cubic perovskite CsCaF3 (No. 221) was studied in r2SCAN+rVV10, where its crystal density equals 4.23 g/cc, its energy relative to the most stable decomposition products equals -12 meV per atom and its cohesive energy per atom equals 4.91 eV atom⁻¹.

Sr2NiRhO6 (No. 87) was studied in r2SCAN+U, where its max. atomic moment equals 1.73 μB.

DyMg7 (No. 59) was studied in PBE (remark: 4f moments left out), where its magnetization M equals 0.00 μ_B/atom.

LiNiO2 (No. 15) was studied in HSE06, where its max. atomic moment equals 0.85 μB, its saturation magnetic polarisation Js equals 0.35 T and its E(lowest non-FM order) − E(FM) equals -1 meV per magnetic atom.

Within r2SCAN, cubic perovskite KMgCl3 is found to have a calculated direct band gap of 5.76 eV.

Within r2SCAN+rVV10, MgCr2MoO6 (No. 146) is found to have a volume of 10.1 Å^3/atom.

EuRe2Si2 (No. 139) was studied in r2SCAN, where its formation energy from the elements equals -0.38 eV atom⁻¹.

Within r2SCAN, Ag3CuF6 (No. 225) is found to have a crystal density of 5.99 g/cc and a cohesive energy per atom of 3.14 eV atom⁻¹.

Within r2SCAN, Ti2TaMnOs4 (No. 139) is found to have a formation energy from the elements of -0.55 eV atom⁻¹.

Within r2SCAN, LaIrSnGe2 (No. 107) is found to have a magnetization M of 0.00 μ_B/atom.

Within r2SCAN+rVV10, CsRuCl6 (No. 166) is found to have a formation energy from the elements of -1.18 eV atom⁻¹.

Within r2SCAN+U, K2NiVBr6 (No. 14) is found to have a formation energy from the elements of -1.31 eV atom⁻¹.

Within r2SCAN, CeCdF6 (No. 31) is found to have an elastic shear modulus of 35 GPa and an elastic modulus (E) of 90 GPa.

Within r2SCAN, WOsB3 (No. 186) is found to have a bulk elastic modulus of 334 GPa.

Within r2SCAN+rVV10, Fr2TaOF5 (Cm) is found to have a crystal density of 6.93 g/cc and an energy relative to the most stable decomposition products of -25 meV per atom.

KPtTlH6 (No. 216) was studied in r2SCAN, where its magnetization M equals 0.00 μ_B/atom.

Within PBE, Lu2Ni7 (No. 166) is found to have a formation energy from the elements of -0.40 eV atom⁻¹.

Within PBEsol, YPt4Be4 (No. 129) is found to have a crystal density of 12.63 g/cc and a D(EF) of 0.22 per eV per atom.

Within r2SCAN+rVV10, AgCoP2Se6 (No. 13) is found to have a formation energy from the elements of -0.23 eV atom⁻¹.

ThFe2CAs (Cmcm) was studied in r2SCAN, where its crystal density equals 9.32 g/cc, its energy relative to the most stable decomposition products equals 189 meV per atom, its cohesive energy per atom equals 5.60 eV atom⁻¹ and its D(EF) equals 0.53 per eV per atom.

Within r2SCAN+rVV10, CsCuHgSe2 (Cccm) is found to have a magnetization M of 0.00 μ_B/atom.

Within r2SCAN+rVV10, NaAlTe2 (I-42d) is found to have a magnetization M of 0.00 μ_B/atom.

CuBe2AsS (No. 129) was studied in HSE06, where its calculated energy band gap equals 2.12 eV.

Within r2SCAN, ordered Hg0.5Zn0.5F2 (No. 65) is found to have a magnetization M of 0.00 μ_B/atom.

LiCaN (No. 62) was studied in r2SCAN, where its electronic contribution to the dielectric constant from r2SCAN equals 5.27.

Hg2Mn2OF6 (No. 227) was studied in r2SCAN (remark: the magnetic order is undecided), where its max. atomic moment equals 3.91 μB, its saturation magnetic polarisation Js equals 0.71 T and its magnitude of the spin polarisation of the Fermi-level density of states equals 67 %.

Within r2SCAN, LuTi5Al3 (No. 187) is found to have a crystal density of 5.14 g/cc, an energy relative to the most stable decomposition products of 75 meV per atom, a cohesive energy per atom of 4.56 eV atom⁻¹ and a D(EF) of 0.82 per eV per atom.

Cr2ZrO8 (P-3m1) (no spin) was studied in r2SCAN+rVV10, where its calculated energy band gap equals 2.29 eV.

KBaFe2O4 (No. 82) was studied in r2SCAN, where its max. atomic moment equals 3.55 μB, its saturation magnetic polarisation Js equals 0.10 T and its E(lowest non-FM order) − E(FM) equals -257 meV per magnetic atom.

Ba2Ca(BO3)2 (C2/m) was studied in r2SCAN+rVV10, where its crystal density equals 4.79 g/cc.

Within r2SCAN, CsCu3O2 (No. 164) is found to have a crystal density of 4.68 g/cc, an energy relative to the most stable decomposition products of -16 meV per atom and a cohesive energy per atom of 3.83 eV atom⁻¹.

RuRh6B3 (No. 186) (nonmagnetic calculation) was studied in r2SCAN, where its calculated energy band gap equals 0.00 eV.